Calculated properties

Calculations on Sn4PbSe5 (space group I4/m) (at 2 GPa) with DFT-PBEsol yield a lattice constant a of 9.360 Å, a cell length c of 5.914 Å, a mass density of 6.903 g/cc, an average nearest-neighbor distance of 2.933 Å, a shortest Sn nearest-neighbour distance of 2.927 Å and a maximum first-shell bond length around tin of 2.963 Å.
Calculations on AgFeS2 (space group I-4, tetragonal) with DFT-PBEsol yield a lowest optical-branch frequency at the BZ center (negative for an imaginary mode) of 38.20 cm-1.
Calculations on BaPdO3 (space group P6322, hexagonal) with r²SCAN+D3(BJ) (remark: without LO-TO splitting) yield a top zone-centre optical mode of 617 cm-1.
Calculations on HfPbGe2O8 (space group Pmmm, orthorhombic) with PET-MAD-S 1.6 (machine-learned potential) yield a VRH shear modulus G of 109.1 GPa, a Young's modulus (Voigt–Reuss–Hill average) of 279.7 GPa, a Poisson's ratio (Voigt–Reuss–Hill average) of 0.281, a longitudinal wave velocity of the polycrystalline aggregate of 6.655 km s⁻¹, a polycrystalline transverse sound velocity of 3.671 km s⁻¹ and a Debye temperature ΘD from the average sound velocity of 543.4 K.
With DFT-HSE06, we obtain for ordered Cu2Sn0.5Si0.5S3 (space group Cm, monoclinic) (under biaxial strain of -2.4% in the (001) plane) an atomic volume of 18.5 Å3/atom.
Calculations on La2SbTe (space group R3m) with DFT-PBEsol yield a Debye temperature ΘD from the average sound velocity of 209.6 K.
Calculations on K2NaCuF6 elpasolite with DFT-HSE06 yield a lowest optical-branch frequency at the BZ center (negative for an imaginary mode) of 17.98 cm-1.
Calculations on Ge3S2Se (space group C2/c, monoclinic) with PET-OMat-S (machine-learned potential) yield a lowest optical-branch frequency at the BZ center (negative for an imaginary mode) of -118.3 cm-1.
With SG4, we obtain for Cu2P (space group Fm-3m) a density of states within about 0.2 eV of the Fermi energy of 0.383 states/eV per atom, a mean Fermi velocity ⟨vF⟩ of 7.885 10⁵ m/s, a VRH shear modulus G of 52.54 GPa, a Young's modulus (Voigt–Reuss–Hill average) of 140.2 GPa, a single-crystal elastic constant C11 of 197.7 GPa and a single-crystal elastic constant C12 of 113.2 GPa.
With DFT (LDA), we obtain for Ba2CdCu (space group R3m, rhombohedral) (remark: doubtful: it includes the strain energy of another functional's geometry) a ΔHf of -0.08 eV/atom.
Calculations on ordered In0.5AlGa0.5PBi (space group Amm2, orthorhombic) with optB86b-vdW yield a computed VBM–CBM gap of 0.00 eV.
With DFT-HSE06, we obtain for AuCuGa2O4 (space group P-6m2) a computed direct gap Eg,dir of 2.949 eV.